crystal	space group	functional	states at the Fermi level [per eV per atom]
hexagonal SrLa2Si6	P6/mmm, No. 191	r2SCAN meta-GGA	0.60
V12Co	R-3m	r2SCAN meta-GGA	0.81